First-principles data

At the GGA-PBE level, ScGa2AlSe6 in R3, rhombohedral shows a mean electron mass of 0.09 m_e.